Simulation summary

When Ag2Se3Si (Cc, #9) (pressurized to 1.5 GPa) is calculated with PET-MAD-S 1.6 (machine-learned potential), the V/N is 22.9 Å³/atom.

When Mg2BeCd3Te6 (P3m1) (-1% biaxial strain in the (0001) plane) is calculated with r²SCAN, the V/N is 32.3 Å³/atom.

We ran TASK on CaSe4Sr (P4/nbm, #125) (in the SrCaTe4 lattice) and found that its median energy of optical excitations is 6.491 eV.

We ran TM on Pb4HgSTe4 (I4mm) (remark: doubtful: it includes the strain energy of another functional's geometry) and found that its formation energy from the elements is -0.29 eV/atom.

We ran r²SCAN on Co6InSb (P4/mmm) and found that its net magnetic moment μ is 1.26 μB per atom.

When Si4Sn (Imm2, #44) is calculated with r²SCAN, the Voigt–Reuss–Hill shear modulus is 56.52 GPa, the Hill-averaged Young's modulus is 137.7 GPa, the Poisson's ratio ν_H in the Hill approximation is 0.218, the estimated Vickers hardness (empirical correlation) is 8.534 GPa and the polycrystalline longitudinal sound velocity is 6.806 km/s.

We ran GGA-PBEsol on Mg2Y3Al (P-3m1) (remark: without LO-TO splitting) and found that its ω_max(Γ) is 242 cm-1.

We ran HSE on ErLaLi2Si2 (P-3m1, #164) and found that its computed energy gap is 0.00 eV.

When BaTeF6 (C2) is calculated with HSE12s, the computed energy gap is 6.11 eV.

We ran DFT-LDA on MoNb2Se4Te2 (P3m1, #156) and found that its computed energy gap is 0.00 eV.

When Au2CdS3SiTe (Cm, #8) is calculated with r²SCAN, the direction-averaged hole mass m_h (harmonic mean) is 0.411 m_e.

When BeMn3Te4 (P-4m2) is calculated with GGA-PBEsol, the V/N is 27.4 Å³/atom.

When MgO5Zn4 (Immm, #71) (-1% (001) biaxial strain) is calculated with GGA-PBEsol, the direction-averaged hole mass m_h (harmonic mean) is 0.999 m_e, the E_strained − E_unstrained is 2.069 meV atom⁻¹ and the direction-averaged in-plane stress σ_ip (positive for tension) is -3.202 GPa.

When AlGaN2 (P-3m1, #164) is calculated with DFT-LDA (remark: doubtful: it includes the strain energy of another functional's geometry), the formation energy from the elements is -1.25 eV/atom.

We ran HSE on GeNiS2 (P4/nmm, #129) and found that its average DOS within approximately ±0.2 eV of the Fermi level is 0.049 states/eV per atom.

In experiments on unstrained GeSe2 (P21/c), the band gap is 2.5 eV (crystalline). When GeSe2 (Fdd2, #43) (-2.4% (100) biaxial strain) is calculated with HSE, the computed direct band gap is 2.623 eV.

When KAgO2 (C2/m) is calculated with GGA-PBEsol (remark: without LO-TO splitting), the ω_max(Γ) is 581 cm-1.

When RbNa2Ag3P2 (R-3m) is calculated with GGA-PBEsol, the Debye temperature Θ_D from the average sound velocity is 222.8 K.

We ran GGA-PBEsol on MoNbW4 (C2/m, #12) and found that its V/N is 15.9 Å³/atom.

We ran GGA-PBEsol on CoFe2Pd (Cmmm, #65) (+0.5% (001) biaxial strain) and found that its unit cell dimension a is 5.604 Å, its b lattice parameter is 12.86 Å, its lattice parameter c is 2.703 Å, its mass density is 9.449 g cm⁻³, its average nearest-neighbor distance is 2.434 Å and its minimum distance from Pd to its nearest neighbors is 2.603 Å.

When BaNb2O6 (Pmma) (+2.4% biaxial strain in the (001) plane, other dimensions held) is calculated with GGA-PBEsol, the E_strained − E_unstrained is 17.01 meV atom⁻¹ and the direction-averaged in-plane stress σ_ip (positive for tension) is 7.883 GPa.

When Al4Cu4La3 (I-43m, #217) is calculated with SevenNet-l3i5 (machine-learned potential) (remark: without LO-TO splitting), the ω_max(Γ) is 374 cm-1.

We ran N12-SX on Sc2SSeTe (Pm) and found that its computed energy gap is 0.94 eV.

When C2F6Se (P21/m) (at 3 GPa) is calculated with GLLB-SC, the computed direct band gap is 4.785 eV.